Formula, Symmetry, System, Functional, Remark, Result
yttrium nickel borocarbide, "I4/mmm, No. 139", +2% equibiaxial strain in (001), DFT-PBE, -, average DOS within approximately ±0.2 eV of the Fermi level 0.435 states/eV per atom; strain energy 6.243 meV/atom; ⟨σ_∥⟩ (tension positive) 4.456 GPa
aluminium oxide, "R3m, No. 160", -3% equibiaxial strain in (0001), DFT-PBEsol, -, CBM effective mass 0.39 m_e
Ba₂Mn₂Sb₃Bi, "I4mm, No. 107", -, PET-OMat-S (machine-learned potential), -, formation enthalpy -0.40 eV atom⁻¹
WRuSi, "F-43m, No. 216", -, DFT-PBEsol, without LO-TO splitting, ω_max(Γ) 319 cm^-1
LaPbGe, P-6m2, -, LAK, -, average DOS within approximately ±0.2 eV of the Fermi level 0.556 states/eV per atom; ⟨v_F⟩ 5.784 10⁵ m/s
Ti2NbCN2, Amm2, +1% biaxial strain in the (100) plane, DFT-PBE, -, average DOS within approximately ±0.4 eV of the Fermi level 0.393 states/eV per atom
LaLuFe2O6, R32, -, MACE-MPA-0 (machine-learned potential), without LO-TO splitting, ω_max(Γ) 520 cm^-1
PbHfO₂S, "P4/mmm, No. 123", under 10 GPa pressure, DFT-PBE, -, length of lattice vector a 4.062 angstrom; lattice parameter c 5.003 angstrom; crystallographic density D_x 9.046 g/cm^3; average nearest-neighbor distance 2.293 angstrom; minimum first-shell distance around S 2.501 angstrom; maximum first-shell bond length around sulfur 2.872 angstrom